Calculations on SiMe3Cl adsorbed on hydroxylated tetragonal SrTiO3(001), SrO-ended, with 3.3 OH that bridge two Sr and 3.3 lattice OH per nm² (molecularly adsorbed at 0.83 per nm²) with ωB97M-V//r2SCAN+rVV10 (remark: not checked against measurements; the real surface's reconstruction is left out; the surface is metastable, as it has a lower form; at best metastable, as a reacted form is lower in r2SCAN+rVV10) yield an adsorption energy (negative if bound) of -0.62 eV. With rev-vdW-DF2//r2SCAN+rVV10, we obtain for the reaction F* + BF2* → BF3 (ligand's removal by a reducing agent's fragment; following BF3 → BF2* + F*; the grafted B is bonded to one Al of the surface) on Al(111) clean surface (slab model with a 1.10 nm² lateral cell) (remark: not checked against measurements) an activation barrier of 0.05 eV and a reverse barrier height with respect to the products in their adsorbed state of 0.05 eV. With PBEsol (partly with r2SCAN force constants) + T-matrix and Boltzmann transport, we obtain for a vacant O lattice site in monoclinic ZrO₂ (P2₁/c) (4-fold coordinated O site, charge state 0, defect density 1e20 cm^-3, isotropic average) (remark: the same calculation in r2SCAN missed its lab check; the host's anharmonic force constants fit less well than usual; a lower structure may have been missed; this charge state may not be the stable one) a lattice thermal conductivity reduction at 300 K of 4.3 % and an increase in inverse thermal conductivity at 300 K of 4.2 m K/kW. Calculations on the bond-breaking step SiH₄* → SiH₃* + H* on fluorine-precovered ruthenium (0001), 11.8 F nm⁻² (slab area 1.02 × 10⁻¹⁴ cm² per cell) with harmonic transition-state theory on r2SCAN+rVV10//rev-vdW-DF2 (remark: the same calculation in rev-vdW-DF2 missed its lab check on clean surfaces' barriers; the barrier may be too high, as the path starts above the reactants' lowest state; the layer rearranges into a higher form than its reference, and a lower one may exist; a lower path, on which other bonds change too, may exist; the barrier may be too low, as DFT didn't follow the whole path) yield a log10 of the rate constant of the forward reaction in s⁻¹ at 200 °C of 5.8, a log10 of the rate constant of the forward reaction in s⁻¹ at 300 °C of 7.2 and a log10 of the rate constant of the forward reaction in s⁻¹ at 400 °C of 8.1. With LAK on r2SCAN geometries, we obtain for an O atom (bonded to 2 In and 2 Ga; 3.05 Å from the defect) at interstitial H (charge -1; as a hydroxyl; nearest metals Ga at 2.4 Å, Ga at 2.5 Å, In at 2.6 Å, Ga at 2.8 Å and In at 3.2 Å) in amorphous indium gallium zinc oxide with an atomic ratio of In:Ga:Zn = 2:3:1 (remark: such values missed their lab check; a learned potential made the glass; the structure isn't a minimum in HSE06; metals trap two of the electrons, and in HSE06 such forms are almost never as stable as charge +1) a NQCC C_Q for ¹⁷O of 2.21 MHz. With transition-state theory on rev-vdW-DF2//r2SCAN+rVV10, we obtain for the etch step (*Ge)(*GeH)2Ge(OH) + H2O(g) → (*Ge)(*GeH)Ge(OH)2 + *GeH2 (H2O breaking the Ge-Ge chain bond) on hydrogen-terminated germanium (110) with one Ge-H bond per top-layer atom (simulation box with 1.36 nm² in-plane area) (remark: r2SCAN+rVV10 missed its lab check on barriers) a base-10 logarithm of the reaction rate in s⁻¹ per unoccupied site, starting from the gaseous reactant at 1 Torr and 25 °C of -25.9, a base-10 logarithm of the reaction rate in s⁻¹ per unoccupied site, starting from the gaseous reactant at 1 Torr and 250 °C of -14.0, a base-10 logarithm of the reaction rate in s⁻¹ per unoccupied site, starting from the gaseous reactant at 1 Torr and 600 °C of -7.6, a common logarithm of the rate coefficient in s⁻¹ for crossing the barrier from the adsorbed state at 25 °C of -21.7, a common logarithm of the rate coefficient in s⁻¹ for crossing the barrier from the adsorbed state at 250 °C of -7.9 and a common logarithm of the rate coefficient in s⁻¹ for crossing the barrier from the adsorbed state at 600 °C of -0.6. Calculations on an O atom (bonded to 1 Ga and 2 Zn; to 1 Ga and 3 Zn without the defect; 2.81 Å from the defect) at an O vacancy (charge 0; the missing O was bonded to 2 Ga and 1 Zn; nearest metals Zn at 1.4 Å, Ga at 1.7 Å, Ga at 3.0 Å, Ga at 3.1 Å and Ga at 3.4 Å) in non-crystalline Ga-Zn oxide of metal composition Ga:Zn = 1:1 with HSE06 on r2SCAN geometries (remark: such values missed their lab check; a learned potential made the glass) yield a NQCC C_Q for ¹⁷O of -2.99 MHz. With r2SCAN meta-GGA, we obtain for an O atom (bonded to 4 In at 2.11 to 2.58 Å) in non-crystalline In-Ga oxide of metal composition In:Ga = 3:1 (undefected host, quenched structure no. 7) (remark: such values missed their lab check; a learned potential made the glass) a NQCC C_Q for ¹⁷O of 3.48 MHz and an electric field gradient asymmetry parameter of 0.62. With transition-state theory with Eckart tunneling on ωB97M-V//ωB97X-D3(BJ), we obtain for the gas-phase ligand exchange Rh(CH2CHCH2)3 + GeH4 → RhH(CH2CHCH2)2 + GeH3CH2CHCH2 (remark: not checked against measurements; part of the path wasn't followed, so the barrier may be higher) a log10 of the per-collision reaction probability at 100 °C in the high-pressure limit of -17.8, a log10 of the per-collision reaction probability at 200 °C in the high-pressure limit of -15.0, a log10 of the per-collision reaction probability at 300 °C in the high-pressure limit of -13.2 and a log10 of the per-collision reaction probability at 400 °C in the high-pressure limit of -11.9. With DD-r2SCAN, we obtain for As_O in wurtzite ZnO (P6₃mc) (overall spin moment 2 μB when the defect charge is +1, 1 μB when it is 0) (remark: the carrier changes its orbital on the way; such barriers missed their lab check, and real ones can be far lower) a Marcus barrier height for electron trapping at the defect with charge +1 of 0.28 eV and a Marcus barrier for hole capture in charge state 0 of 0.41 eV. With binary-encounter-Bethe (BEB) theory on G0W0 levels//ωB97X-D3(BJ), we obtain for gaseous CuMe2 (name: dimethylcopper) (remark: not checked against measurements) a σ_ion (total, electron impact, 10 eV) of 0.130 Å², a σ_ion (total, electron impact, 12 eV) of 0.528 Å², a σ_ion (total, electron impact, 15 eV) of 1.50 Å², a σ_ion (total, electron impact, 20 eV) of 3.47 Å², a σ_ion (total, electron impact, 30 eV) of 6.37 Å² and a σ_ion (total, electron impact, 50 eV) of 9.00 Å². With ωB97M-V/SMD//B3LYP-D4 with no outer waters, we obtain for the aqueous conversion of [Bi(C2O4)(OH)(H2O)3] (pentagonal pyramidal, singlet, ligand bound by 2 carboxyl O) to [Bi(C2O4)(OH)(H2O)] (seesaw, singlet, ligand bound by 2 carboxyl O) (balanced by liquid water; ligand, in any protonation state: oxalate) (remark: not checked against measurements) a standard Gibbs energy change at 25 °C of -3.9 kJ mol⁻¹. Calculations on the recoil ejection of HfCl from the surface of reconstructed, initially unterminated m-HfO₂(001) with 2 Cl substituting for each O (0.9 per nm²) (COM kick to HfCl along the outward normal, 4 Hf-O bonds to slab, group's Hf at depth 1.77 Å from topmost atom, A_cell = 1.06 nm², T = 0 K) with HSE06 on r2SCAN geometries (remark: not checked against measurements) yield a single-point removal energy of neutral HfCl with no geometry optimization of 18.58 eV. With rev-vdW-DF2, we obtain for the band of the antisymmetric N-C stretch of CH3 bonded to N (mixed with the rock of CH3 bonded to N; 3 modes per cell) at the reacting site after the step O-H* + Hf(NMe2)4 → O-Hf(NMe2)3* + HNMe2 on 4H-SiC(0001):OH (1 OH per top Si) (computational cell 1.0 nm² in area) (remark: an idealized termination; the product may have lower forms) a mean internuclear distance r of the bonds taking part in the stretch of 1.458 angstrom. With r2SCAN-D4//rev-vdW-DF2, we obtain for gaseous InC6H13O3 in the saturated vapor over solid In2(C4H7O3)2(Me)4 (C4H7O3 has SMILES COC(=O)C(C)[O-]) (molecular crystal, space group P21) (remark: the same calculation in rev-vdW-DF2 missed its lab check on differences between like compounds; melting and decomposition are ignored; this method overstates metal-organics' vapor pressures, on average over tenfold) an amount fraction at the temperature at which the equilibrium vapour pressure is 1 Torr of 1.2e-05. Calculations on gaseous GeS2 (name: germanium disulfide) with G0W0@ωB97X-D3(BJ)//ωB97X-D3(BJ) (remark: not checked against measurements) yield an ionization energy of occupied level 5, counted from the highest, degenerate levels grouped of 21.8 eV and an ionization energy of occupied level 6, counted from the highest, degenerate levels grouped of 23.0 eV. Calculations on an O atom (bonded to 3 Ga; 3.23 Å from the defect) at interstitial H (charge +1; as a hydroxyl; nearest metals Ga at 2.4 Å, Ga at 2.4 Å, Ga at 2.4 Å, Ga at 2.5 Å and Ga at 2.9 Å) in non-crystalline Ga-Zn oxide of metal composition Ga:Zn = 5:1 with LAK on r2SCAN geometries (remark: such values missed their lab check; a learned potential made the glass) yield a NQCC C_Q for ¹⁷O of 5.37 MHz. With LC-ωPBE-D3(BJ)/SMD//B3LYP-D4, we obtain for Si(CH₂CH₂CF₃)(CH₃)₂-OSiH₃ (cluster model of a silylated oxide or low-k film) undergoing Si-O bond cleavage by H₃PO₄ in water (3 additional explicit water molecules, 1 M etchant, direct pathway without adduct formation) (remark: this method missed its lab check; the change with temperature is unreliable) a log10 of the per-bond transition state theory rate in s⁻¹ at 80 °C in 1 M etchant of -4.3 and a log10 of the per-bond transition state theory rate in s⁻¹ at 160 °C in 1 M etchant of -3.2. Calculations on a Cl atom (bonded to 2 In of the surface) of reacted TiCl4 (split into Cl3Ti (on In and O) and Cl (on In)) on bare (111) surface of cubic bixbyite In₂O₃ (adsorption density 0.56 nm⁻²) with r2SCAN+rVV10 (remark: other products may be lower) yield a minimum Cl–In bond distance to the substrate of 2.63 angstrom, a longest adsorbate–surface Cl–In bond of 2.65 angstrom and a z − z(top heavy atom of the adsorbate-free surface) of 0.9 angstrom. With LAK on r2SCAN geometries, we obtain for an O atom (bonded to 2 Ga and 1 Zn; 2.99 Å from the defect) at interstitial H (charge -1; as H on metal; nearest metals Ga at 1.6 Å, Ga at 2.7 Å, Ga at 2.9 Å, Zn at 3.2 Å and Zn at 3.4 Å) in amorphous indium gallium zinc oxide with an atomic ratio of In:Ga:Zn = 1:2:1 (remark: such values missed their lab check; a learned potential made the glass; usually not the lowest form at this charge) a NQCC C_Q for ¹⁷O of 3.94 MHz. With transition-state theory with Eckart tunneling on PW6B95-D3(BJ)//ωB97X-D3(BJ), we obtain for the gas-phase abstraction Sc(N(CH₃)₂)3 + H → Sc(CH₃NCH₂)(N(CH₃)₂)2 + H₂ (remark: not checked against measurements; in ωB97M-V at 300 °C it's limited by collisions, so only an upper bound; overstated, as the saddle lies below the reactants) a log10 of the high-pressure-limit rate constant (cm³ molecule⁻¹ s⁻¹) at 100 °C of -8.7, a log10 of the high-pressure-limit rate constant (cm³ molecule⁻¹ s⁻¹) at 200 °C of -8.6, a log10 of the high-pressure-limit rate constant (cm³ molecule⁻¹ s⁻¹) at 300 °C of -8.6 and a log10 of the high-pressure-limit rate constant (cm³ molecule⁻¹ s⁻¹) at 400 °C of -8.6. With rev-vdW-DF2, we obtain for Sc(Me-amd)Cp2 adsorbed on Al/Sc-terminated Al3Sc(111) precovered with 2.5 CH3CH(CH2)CH3 per nm² (2.03 nm² cell, Me-amd: N,N'-dimethylacetamidinate) a nearest surface Sc distance from adsorbate C of 2.54 angstrom, a maximum Sc-N bond length within the adsorbate of 2.17 angstrom, a maximum C-N bond length within the adsorbate of 1.45 angstrom, a maximum Sc-C bond length within the adsorbate of 2.57 angstrom and a longest C-C bond length in the adsorbate of 1.50 angstrom. With DD-r2SCAN, we obtain for Re on Ti's site in rutile TiO2 (P42/mnm) (net spin 0 μB at charge +3 and 1 μB at charge +2) (remark: depends on the cell's size) a configuration-coordinate difference ΔQ between the q = +3 and q = +2 equilibrium geometries of 2.39 amu^½ Å and a maximum atomic displacement between charge states +3 and +2 of 0.11 angstrom. With PBEsol on HSE06 geometries, we obtain for the Ge_Al–V_N center in wurtzite AlN (P6₃mc) (charge +1, spin 1/2, about Cs symmetry, nucleus: Al with 3 N at 1.86 to 1.89 Å, 3.11 Å from the atom with the most spin, mean of 2 alike) an aluminum-27 nuclear quadrupole coupling eQV_zz/h of 13.0 MHz and a net spin within the atom's Voronoi cell of 0.135 electrons. Calculations on an O atom (bonded to 3 In; to 4 In without the defect; 3.61 Å from the defect) at interstitial H (charge -1; as a hydroxyl; nearest metals In at 2.5 Å, In at 2.6 Å, Ga at 2.6 Å, In at 2.6 Å and In at 2.8 Å) in amorphous indium gallium zinc oxide with an atomic ratio of In:Ga:Zn = 3:2:1 with HSE06 on r2SCAN geometries (remark: such values missed their lab check; a learned potential made the glass; it may ionize in a larger cell; metals trap two of the electrons, and in HSE06 such forms are almost never as stable as charge +1) yield a NQCC C_Q for ¹⁷O of 4.23 MHz. Calculations on an Al atom (bonded to C and 2 Cl, and to O of the surface) of intact adsorbed AlMeCl2 on Si(100)-2×1 surface saturated with H–Si–Si–OH dimers, all oriented the same way within a row (adsorption density 0.85 nm⁻²) with HSE06 ΔSCF on r2SCAN+rVV10 geometries (remark: not checked against measurements; the surface is metastable, as it has a lower form) yield a core-level Al 2p3/2 binding-energy shift (relative to Al bonded to C and 2 Cl in gaseous AlMeCl2) of -2.71 eV. Calculations on As_O in α-Ga₂O₃ (charge state +5, As relaxed off-center, resembling an interstitial–vacancy pair) with r2SCAN + T-matrix (remark: not checked against measurements; the defect's scattering is probably a little low; a charged defect's resonance can depend on the cell's size; rough, as a distortion around the defect is nearly unstable) yield a lowest-lying phonon scattering resonance frequency, phase-shift derived, sharp or broad of 1.6 THz. With r2SCAN+rVV10, we obtain for polar orthorhombic Hf₀.₂₅Zr₀.₇₅O₂ (space group 29) with cation-site Gd at 6.25% and compensating O vacancies on 1.56% of the O sublattice (fully relaxed, one Zr₂₃Hf₇Gd₂O₆₃ special quasirandom structure (SQS), single-domain, x_1 along the long axis and x_3 along P, with P referenced to fluorite) a frozen-ion piezoelectric constant e33 of 0.60 C/m2, an internal-relaxation part of the piezoelectric stress coefficient e33 of -2.18 C/m2 and a C33 (clamped-ion) of 419 GPa. Calculations on the gas-phase conversion of Rh(OH)₂F₄ to Rh(OH)₃F₃ via protonolysis by H₂O with release of HF with PW6B95-D3(BJ)//ωB97X-D3(BJ) (remark: the same calculation in ωB97M-V missed its lab check on transition metals' reaction enthalpies) yield a ΔH of reaction at 298 K of -13.9 kJ mol⁻¹. With r2SCAN+rVV10 on rev-vdW-DF2 geometries, we obtain for an ordered monolayer of the alkyne C12H5F17 (R-C≡CH → RCC* + ½ H2, R = 1H,1H,2H,2H-perfluorodecyl) on bare Pt(111) (3.75 molecules per nm², 1 per cell) (remark: not checked against measurements) an energy change per molecule on reaction of the gas with the uncoated surface (negative if energy is released) of -2.21 eV and a surface work function prior to functionalisation of 5.83 eV. Calculations on the dissociation of adsorbed SiH₃F into adsorbed SiH₃ and F on Ni/Si-terminated NiSi(010) (b < a < c setting) with harmonic transition-state theory on rev-vdW-DF2 (remark: this method missed its lab check on barriers; a pose with a barely broken bond is lower) yield a common logarithm of the rate constant of the back reaction in s⁻¹ per site, at 300 °C and unit coverages of 3.2. Calculations on a Zn atom (bonded to 4 O; 2.47 Å from the defect) at an O vacancy (charge +2; the missing O was bonded to 1 Ga and 2 Zn; nearest metals Zn at 1.8 Å, Ga at 2.4 Å, Zn at 2.5 Å, Zn at 2.7 Å and Ga at 2.8 Å) in amorphous indium gallium zinc oxide with an atomic ratio of In:Ga:Zn = 1:3:6 with HSE06 on r2SCAN geometries (remark: such values missed their lab check; a learned potential made the glass; includes a lasting rearrangement of the glass) yield a nuclear quadrupole coupling constant C_Q of ⁶⁷Zn of -31.6 MHz.